Computed values

Formula	Symmetry	System	Theory	Remark	Result
amorphous Si$_{3}$N$_{4}$ surface bearing 4.3 fluorine atoms and 4.3 NH groups per square nanometer	-	etch step (*N)SiF3 + HF(g) + NH3(g) → *NH + NH3(g) + SiF4(g) (HF breaking the last Si-N back bond, with NH3 as the proton's relay; once the site has reacted with 2 HF), surface Si with pre-reaction bonds to F of 1.57, 1.58 and 1.58 Å and to N of 1.67 Å, of which the 1.67 Å one breaks, lateral cell area 1.16 nm²	HSE06-D3(BJ)//r2SCAN+rVV10	not checked against measurements; one patch of a glass that a learned potential made; one site of one small amorphous model; the surface is metastable, as it has a lower form	ΔE$_{ads}$ of the co-adsorbed reactant pair (negative if favorable) -1.24 eV
tetragonal P4mm PbTiO$_{3}$(001) ferroelectric capacitor with Pt(001) electrodes under short-circuit boundary conditions	-	17 cation planes thick, ending in PbO, fcc Pt strained to fit the film, abrupt single-domain model, with La in place of all the outermost cations at its top interface, polarized toward the top interface	LDA on r2SCAN+rVV10 geometries	the same calculation in HSE06 missed its lab check; carriers spilled into the film in r2SCAN+rVV10, so barriers and fields reflect a pinned band edge, not the interface	electron injection barrier at the electrode from which the polarization points away 0.88 eV; electron Schottky barrier height with polarization pointing toward the interface -0.41 eV; depth of the valence-band maximum below the electrode Fermi level (P away from the interface) 0.67 eV; E$_{F}$ − E$_{V}$ at the interface that the polarisation points towards 1.96 eV
(001)Si/SiO$_{2}$ structure at 1.5% equibiaxial compressive strain	-	O atom (bonded to 2 Si at 1.61 to 1.68 Å with an angle of 131°; 3.1 Å from the defect's centre; 1.5 Å into the amorphous SiO2 from the interface) at a Si dangling bond (backed by three Si, a centre of the Pb family) (charge -1; 0.7 Å into the Si from the interface) in a stack	HSE06 ΔSCF	atoms' shifts narrowly missed their lab check; one small model of the interface	O 1s BE shift (reference: mean peak position inside the amorphous SiO$_{2}$, defect absent) -1.53 eV
amorphous In-Ga-Zn oxide (In:Ga:Zn = 3:1:1)	-	nearest metal to an H on metal at an O vacancy holding one H (charge +1)	HSE06 ΔSCF on r2SCAN geometries	not checked against measurements; a learned potential made the glass; without the cell's charged background, about 0.2 eV higher per unit of positive charge	mean shift in Ga 2p core-electron binding energy (ΔCEBE) across 4 sites where the atom is gallium, measured from that element's average in the defect-free film 0.18 eV; lowest Ga 2p chemical shift from the mean gallium binding energy in the defect-free film (4 sites where the atom is gallium) -0.07 eV; XPS binding-energy shift of Ga 2p from the gallium average in the defect-free film (highest value among 4 sites where the probed atom is Ga) 0.52 eV
a-InGaZnO (In:Ga:Zn = 1:3:6)	-	Zn atom (neighbours O at 1.89, 1.95 and 2.00 Å; H at 1.67 Å; nearest metal Zn at 3.01 Å; 1.67 Å from the defect) at an O vacancy holding one H (charge 0; as H on metal; the missing O was bonded to 1 In, 2 Ga and 1 Zn; nearest metals Ga at 1.7 Å, Ga at 1.9 Å, Zn at 1.9 Å, In at 2.6 Å and Ga at 3.2 Å)	LAK on r2SCAN geometries	not checked against measurements; a learned potential made the glass; the isotropic part lacks core polarization; this form is never the stable one in HSE06	⁶⁷Zn Fermi contact coupling constant 34.0 MHz; smallest-magnitude ⁶⁷Zn A-tensor principal component 28.6 MHz; principal value of A(⁶⁷Zn) with the second-largest magnitude 32.3 MHz; ⁶⁷Zn HFC tensor principal value of greatest magnitude 41.1 MHz
4H-SiC	P6$_{3}$mc, no. 186	boron–oxygen defect pair (BC–OC), 4H polytype, charge 0, spin 1/2, on the hexagonal site of C and the quasi-cubic site of C, about Cs symmetry, nucleus: Si with 3 C at 1.86 to 1.87 Å, with the most spin	PBEsol on HSE06 geometries	the isotropic part lacks core polarization	²⁹Si a$_{iso}$ -255 MHz; axial spin-dipolar term b of the ²⁹Si A-tensor (A∥ = a$_{iso}$ + 2b) -52.9 MHz
Nb(NtBu)(NEt2)3 adsorbed on bare Cu(111)	-	coverage 0.67 per nm², intact	r2SCAN+rVV10	-	shortest adsorbate–surface H–Cu distance 2.01 Å; largest Δr(Nb–N) upon adsorption 0.059 Å; largest Δr(C–H) upon adsorption 0.036 Å; largest Δr(C–N) upon adsorption -0.018 Å
bare W(110)	-	reaction Hf(NO3)4 → HfN4O12* (with its ring open) at a full inhibitor layer of acetic acid (bound by AcOH → C2H3O2* + ½ H2; 7.4 per nm²), less one molecule per cell,, 1.48 nm² cell	optB88-vdW//r2SCAN+rVV10	not checked against measurements; the inhibitors move aside, over an unknown barrier	reaction energy from the separated reactants to the adsorbed products -2.66 eV
TaN	P$\bar{6}$m2, no. 187	-	RPBE on rescaled r2SCAN geometries	not checked against measurements	bulk Sharvin conductance per unit area in the [1$\bar{2}$10] direction at room temperature 0.0413 ×10¹⁵ S/m²
CoSi$_{2}$	Fm$\bar{3}$m, no. 225	substitutional magnesium on the silicon site (MgSi), element-rich limits at μ$_{i}$ = μ$_{i}$(pure element) or where a vacancy formation energy reaches zero, other compounds neglected	optB86b-vdW on r2SCAN geometries	not checked against measurements	E$_{sol}$(Mg), Co-rich, μ_Mg = E$_{bulk}$(Mg) 0.63 eV; E$_{sol}$(Mg), Si-rich, μ_Mg = E$_{bulk}$(Mg) 1.30 eV
single Ru adatom on Ru(0001) with the in-plane lattice compressed by 1.5% in both directions	-	-	r2SCAN+rVV10	functionals disagree on its spin	d(ad–Ru), shortest, most stable site 2.40 Å; z$_{ad}$ − z$_{top}$(clean) at the lowest-energy site 1.81 Å; Bader charge at the most stable site 0.01 e; absolute Hirshfeld spin moment of the adatom at its most stable site 1.47 μ_B; ΔE$_{hcp}$-fcc -0.320 eV
amorphous Al2O3 on amorphous InGa3Zn2O8	-	model's only O atom bonded to three Al and one Ga in the amorphous Al2O3 in a stack	PBEsol on HSE06 geometries	atoms' shifts narrowly missed their lab check; one small model of the interface; includes this model's interface dipole	oxygen 1s core-level binding-energy shift (initial state) from the average over the amorphous InGa$_{3}$Zn$_{2}$O$_{8}$ interior -0.22 eV